{"formula": "monoclinic HfO2", "sg": "P21/c", "case": "Ca on Hf's site next to Ta on Hf's site, charge 0, spin 1/2, about C1 symmetry, nucleus: Hf with 7 O at 2.03 to 2.23 Å, 3.2 Å from the atom with the most spin", "xc": "PBEsol on HSE06 geometries", "remark": "this charge is never the stable one; the isotropic part lacks core polarization", "Hf-177 isotropic HFCC [MHz]": -6.38, "dipolar ¹⁷⁷Hf hyperfine coupling constant T (A∥ = a_iso + 2T) [MHz]": -0.22}